Task: estimate the r2SCAN meta-GGA result for the Bi2 Ca1 Zn1 (0 0 1) surface (I4/mmm).
Answer: surface formation energy 0.67 J m⁻²

Task: estimate the r2SCAN meta-GGA result for the (011) surface of GaPO4 (C2221).
Answer: surface formation energy 0.92 J m⁻²